Task: estimate the DFT-LDA result for Ba2Cl6CsNa [#146].
Answer: conduction-band effective mass 0.44 m₀

Task: estimate the HSE06+D3(BJ) result for Br4ClHf2I [#6].
Answer: computed energy band gap 0.59 eV

Task: estimate the HSE06 hybrid DFT result for Ag2EuGaGe [#107] (remark: without LO-TO splitting).
Answer: highest optical phonon frequency at Γ 216 cm^-1

Task: estimate the LDA (VWN) result for ZrCo3Si2 [P6/mmm].
Answer: density of states within about 0.2 eV of the Fermi energy 0.629 states/eV per atom

Q: What does r2SCAN+D3(BJ) give for N3Cl [Cmc21] (at 8 GPa)?
A: The computed energy band gap is 2.00 eV.

Task: estimate the PBEsol+D3(BJ) result for In2NSb [Pmc21].
Answer: average volume per atom 22.8 Å3/atom

Q: What does SevenNet-l3i5 (machine-learned potential) give for GaLa2Ni2 [#71] (remark: without LO-TO splitting)?
A: The highest optical phonon frequency at Γ is 156 cm^-1.

Q: What does r2SCANh give for CaLa2O6Ti [#148]?
A: The computed min. direct gap is 4.734 eV.

Q: What does PET-MAD-S 1.6+D3(BJ) (machine-learned potential) give for CaLiP [#189]?
A: The lowest zone-center optical phonon frequency (negative if imaginary) is 153.3 cm^-1.

Q: What does GGA-PBEsol give for ordered GaAs0.5Sb0.5 [#156] ([11-20] axis strained by +2.4%, remaining dimensions unchanged) (remark: without LO-TO splitting)?
A: The highest optical phonon frequency at Γ is 247 cm^-1.

Task: estimate the AK13 result for CsH2K4RbTe2 [#139] ([110] axis strained by -4.5%, remaining dimensions unchanged).
Answer: average electronic part of the relative permittivity 3.091 and isotropically averaged refractive index n(λ → ∞) 1.758

Q: What does HSE06+D3(BJ) give for Br3HgLi [#12] ((001) plane strained biaxially by +1%)?
A: The average volume per atom is 28.2 Å3/atom.